DFT (r2SCAN) run on Mg5Sr2Zn4 in C2/m finished: mean Bader basin volume (Sr) = 22.9 Å³, mean Bader basin volume (Mg) = 14.1 Å³, mean Bader basin volume (Zn) = 39.7 Å³
DFT (r2SCAN) run on Mo3NbV in Cmcm finished: mean Bader basin volume (Nb) = 14.6 Å³, mean Bader basin volume (V) = 11.1 Å³, mean Bader basin volume (Mo) = 17.3 Å³
DFT (r2SCAN) run on Ba2ScSn4Zn3 in P-4m2 finished: mean Bader basin volume (Ba) = 28.3 Å³, mean Bader basin volume (Sc) = 14.3 Å³, mean Bader basin volume (Zn) = 20.5 Å³, mean Bader basin volume (Sn) = 34.1 Å³
DFT (r2SCAN) run on Cu2O4Sb2Se2Zr in I4/mmm finished: mean Bader basin volume (Cu) = 12.4 Å³, mean Bader basin volume (Zr) = 10.2 Å³, mean Bader basin volume (Sb) = 16.8 Å³, mean Bader basin volume (O) = 11.9 Å³, mean Bader basin volume (Se) = 23.1 Å³
DFT (r2SCAN) run on As3Ba2Mo3 in P-6m2 finished: mean Bader basin volume (Ba) = 28.8 Å³, mean Bader basin volume (Mo) = 15.2 Å³, mean Bader basin volume (As) = 30.3 Å³
DFT (r2SCAN) run on Ni9Sb2Sc in P4/mmm finished: mean Bader basin volume (Sc) = 9.3 Å³, mean Bader basin volume (Ni) = 12.0 Å³, mean Bader basin volume (Sb) = 16.1 Å³
DFT (r2SCAN) run on ScAuGe in P-6m2 finished: mean Bader basin volume (Sc) = 11.3 Å³, mean Bader basin volume (Au) = 24.9 Å³, mean Bader basin volume (Ge) = 19.6 Å³
r2SCAN+rVV10 run on FrGdSe4 in P4/nbm finished: mean Bader basin volume (Fr) = 42.8 Å³, mean Bader basin volume (Gd) = 17.1 Å³, mean Bader basin volume (Se) = 29.9 Å³